Simulation summary

When the reaction Si2H5* + H* → SiH2* + SiH4(g) (elimination from an adsorbed fragment; the group's SiH3 leaves with the other site's H) at two neighbouring rebonded atoms at a step's foot (Si-Si2H5 and Si-H) on otherwise H-covered Si(001)-2×1 with rebonded SB steps (4.73 nm² cell) is calculated with HSE06-D3(BJ)//r2SCAN+rVV10 with a ωB97M-V cluster correction (remark: not checked against measurements), the activation energy barrier (Ea) is 2.82 eV and the Eb,rev referenced to the adsorbed products is 1.78 eV.